Within DFT-HSE06, Na2GeO3 (space group Cmc21) is found to have an E_form of -1.8 eV/atom. Ca2EuSbN (space group P4/mmm) was studied in DFT-r2SCAN, where its E_form equals -1.3 eV/atom.